Computed values

At the r²SCAN level, an O atom (bonded to 1 In, 1 Ga and 1 Zn at 1.83 to 2.07 Å) in amorphous InGaZnO4 with a low mass density of 5.24 g cm⁻³ (pristine, quenched model 7) (remark: such values missed their lab check; a learned potential made the glass) shows a quadrupole coupling C_Q of ¹⁷O of 5.83 MHz and a field-gradient asymmetry η of 0.04.